r²SCAN-D4/SMD//B3LYP-D4 run on the aqueous cleavage of the Si-N bond of Si(OH)2-NH in the ring Si(OH)2NH(SiH2NH)3 (a cluster model of silicon nitride) by F⁻, 3 further explicit waters, etchant at 1 mol/L, an alternative to the lowest path found, associative path (remark: this method missed its lab check; ωB97M-V's Si-N barriers are far below those from measured etch rates) finished: maximum Gibbs energy rise from the reactants or any minimum to a later transition state at 25 °C = 64.0 kJ/mol